Calculated properties

When a neutral Pt vacancy (4-fold site) in LaPt2AlSi (P4/nmm) (40-atom cell) is calculated with r2SCAN meta-GGA, the mean outward shift of the defect site's first shell of neighbours is 0.042 Å and the largest shift of a host atom is 0.071 Å.
We ran r2SCAN meta-GGA on neutral antisite Y on the Ag sublattice (Y_Ag) in tetragonal Y₅Pt₂Ag (I4/mcm, #140) (32-atom host supercell) and found that its mean outward shift of the defect site's first shell of neighbours is 0.091 Å and its largest shift of a host atom is 0.209 Å.
We ran r2SCAN meta-GGA on a neutral Si vacancy (site 8 of 10) in GeSi13C2 (Cm) (32-atom cell) and found that its mean outward shift of the defect site's first shell of neighbours is 0.107 Å and its largest shift of a host atom is 0.549 Å.
When neutral antisite Ge on the Mn sublattice (Ge_Mn) in tetragonal YCuMnGe₂ (I4̄m2, #119) (25-atom host supercell) is calculated with r2SCAN meta-GGA, the mean outward shift of the defect site's first shell of neighbours is 0.070 Å and the largest shift of a host atom is 0.079 Å.
We ran r2SCAN meta-GGA on a neutral vacancy on the As sublattice (V_As) (site 4 of 5) in monoclinic In₅Al₃P₃As₅ (Pm, #6) (32-atom host supercell) and found that its mean outward shift of the defect site's first shell of neighbours is -0.044 Å and its largest shift of a host atom is 0.777 Å.
When neutral antisite Te on the Se sublattice (Te_Se) (site 2 of 5) in monoclinic Cd₈Se₇Te (Pm, #6) (32-atom host supercell) is calculated with HSE06 hybrid DFT, the mean outward shift of the defect site's first shell of neighbours is 0.133 Å and the largest shift of a host atom is 0.139 Å.
When a neutral vacancy on the Ga sublattice (V_Ga) (next to 4 P) in tetragonal Ga₂PAs (P4̄m2, #115) (32-atom host supercell) is calculated with r2SCAN meta-GGA, the mean outward shift of the defect site's first shell of neighbours is -0.055 Å and the largest shift of a host atom is 0.079 Å.
We ran r2SCAN meta-GGA on neutral antisite Ru on the Ge sublattice (Ru_Ge) in hexagonal NbRuGe (P6̄m2, #187) (36-atom host supercell) and found that its mean outward shift of the defect site's first shell of neighbours is 0.052 Å and its largest shift of a host atom is 0.277 Å.
We ran r2SCAN meta-GGA on a neutral vacancy on the Ru sublattice (V_Ru) in orthorhombic RuWO₅ (Amm2, #38) (28-atom host supercell) and found that its mean outward shift of the defect site's first shell of neighbours is 0.128 Å and its largest shift of a host atom is 0.178 Å.
We ran r2SCAN meta-GGA on a neutral Au vacancy (next to 3 Au, 3 In and 6 Pd) in Pd4Au3In2 (C2/m) (36-atom cell) and found that its mean outward shift of the defect site's first shell of neighbours is -0.063 Å and its largest shift of a host atom is 0.274 Å.
When a neutral vacancy on the Ti sublattice (V_Ti) in tetragonal TiPt₂Al (P4/mmm, #123) (32-atom host supercell) is calculated with r2SCAN meta-GGA, the mean outward shift of the defect site's first shell of neighbours is -0.037 Å and the largest shift of a host atom is 0.143 Å.
When neutral antisite Pt on the Pd sublattice (Pt_Pd) in trigonal Y₃PtPd₂Sn₃ (P31m, #157) (27-atom host supercell) is calculated with r2SCAN meta-GGA, the mean outward shift of the defect site's first shell of neighbours is -0.009 Å and the largest shift of a host atom is 0.024 Å.
When a neutral Ti-on-Hf antisite in Hf6TiN7 (R-3) (28-atom cell) is calculated with r2SCAN meta-GGA, the mean outward shift of the defect site's first shell of neighbours is 0.000 Å and the largest shift of a host atom is 0.087 Å.
When neutral antisite Zn on the Al sublattice (Zn_Al) in rhombohedral LaPd₄ZnAl₂ (R3̄m, #166) (32-atom host supercell) is calculated with r2SCAN meta-GGA, the mean outward shift of the defect site's first shell of neighbours is 0.023 Å and the largest shift of a host atom is 0.032 Å.
We ran r2SCAN meta-GGA on a neutral Sc vacancy in ScTi2PtN (I4/mcm) (30-atom cell) and found that its mean outward shift of the defect site's first shell of neighbours is 0.002 Å and its largest shift of a host atom is 0.112 Å.
We ran r2SCAN meta-GGA on a neutral Sb vacancy in CsSnSb (C2/m) (36-atom cell) and found that its mean outward shift of the defect site's first shell of neighbours is -0.432 Å and its largest shift of a host atom is 0.577 Å.
We ran r2SCAN meta-GGA on a neutral vacancy on the Mg sublattice (V_Mg) (next to 3 S and 1 Se) in monoclinic Mg₂Cd₃SSe₄ (Cm, #8) (30-atom host supercell) and found that its mean outward shift of the defect site's first shell of neighbours is 0.138 Å and its largest shift of a host atom is 0.278 Å.
We ran r2SCAN meta-GGA on neutral antisite Ge on the Mo sublattice (Ge_Mo) in monoclinic Nb₄MoGe₃ (C2/c, #15) (32-atom host supercell) and found that its mean outward shift of the defect site's first shell of neighbours is 0.012 Å and its largest shift of a host atom is 0.060 Å.
When a neutral Hf vacancy in Ca3Hf2ZrAs6 (C2/m) (36-atom cell) is calculated with r2SCAN meta-GGA, the mean outward shift of the defect site's first shell of neighbours is 0.031 Å and the largest shift of a host atom is 0.096 Å.
When a neutral vacancy on the O sublattice (V_O) (next to 1 Si and 2 Ti) in monoclinic HfTi₂SiO₈ (P2, #3) (24-atom host supercell) is calculated with r2SCAN meta-GGA, the mean outward shift of the defect site's first shell of neighbours is 0.108 Å and the largest shift of a host atom is 0.225 Å.
We ran r2SCAN meta-GGA on a neutral vacancy on the N sublattice (V_N) in InN (36-atom host supercell) and found that its mean outward shift of the defect site's first shell of neighbours is -0.048 Å and its largest shift of a host atom is 0.048 Å.
We ran r2SCAN meta-GGA on neutral antisite Fe on the Pd sublattice (Fe_Pd) in tetragonal PdFeCl₄ (I4̄, #82) (24-atom host supercell) and found that its mean outward shift of the defect site's first shell of neighbours is -0.027 Å and its largest shift of a host atom is 0.131 Å.
When neutral antisite Ga on the In sublattice (Ga_In) in tetragonal InGaAs₂ (P4̄m2, #115) (32-atom host supercell) is calculated with r2SCAN meta-GGA, the mean outward shift of the defect site's first shell of neighbours is -0.135 Å and the largest shift of a host atom is 0.144 Å.
We ran r2SCAN meta-GGA on neutral antisite Zr on the Ru sublattice (Zr_Ru) (14-fold site) in tetragonal ZrV₄Ru₅ (P4/mmm, #123) (40-atom host supercell) and found that its mean outward shift of the defect site's first shell of neighbours is 0.026 Å and its largest shift of a host atom is 0.087 Å.
When a neutral vacancy on the O sublattice (V_O) (site 1 of 3) in triclinic BaBiBO₄ (P1̄, #2) (28-atom host supercell) is calculated with HSE06 hybrid DFT, the mean outward shift of the defect site's first shell of neighbours is 0.120 Å and the largest shift of a host atom is 0.411 Å.
When a neutral vacancy on the Ge sublattice (V_Ge) (next to 4 Cu and 4 Ta) in tetragonal TaCuGe₂ (P4/nmm, #129) (32-atom host supercell) is calculated with r2SCAN meta-GGA, the mean outward shift of the defect site's first shell of neighbours is -0.059 Å and the largest shift of a host atom is 0.193 Å.
When a neutral vacancy on the In sublattice (V_In) (site 3 of 4) in monoclinic In₂GaP₂As (Cm, #8) (36-atom host supercell) is calculated with r2SCAN meta-GGA, the mean outward shift of the defect site's first shell of neighbours is -0.239 Å and the largest shift of a host atom is 0.415 Å.
We ran r2SCAN meta-GGA on neutral antisite Ga on the In sublattice (Ga_In) (site 2 of 3) in monoclinic ScIn₆GaN₈ (C2/m, #12) (32-atom host supercell) and found that its mean outward shift of the defect site's first shell of neighbours is -0.068 Å.
We ran r2SCAN meta-GGA on a neutral vacancy on the H sublattice (V_H) in heterogenite-3R (HCoO₂) (64-atom host supercell) (remark: doubtful: the cell's symmetry or starting geometry may have kept it from a lower structure) and found that its mean outward shift of the defect site's first shell of neighbours is 0.074 Å and its largest shift of a host atom is 0.076 Å.
We ran DFT (PBEsol) on a neutral Fe vacancy (site 1 of 3) in LaY2Fe9 (R-3m) (36-atom cell) and found that its mean outward shift of the defect site's first shell of neighbours is 0.071 Å and its largest shift of a host atom is 0.095 Å.
When a neutral vacancy on the Rh sublattice (V_Rh) in CsCl-type RhGa (32-atom host supercell) is calculated with r2SCAN meta-GGA, the mean outward shift of the defect site's first shell of neighbours is -0.105 Å and the largest shift of a host atom is 0.105 Å.
When a neutral vacancy on the Se sublattice (V_Se) (site 3 of 4) in monoclinic NaTi₅Se₈ (C2/m, #12) (28-atom host supercell) is calculated with r2SCAN meta-GGA, the mean outward shift of the defect site's first shell of neighbours is 0.094 Å and the largest shift of a host atom is 0.627 Å.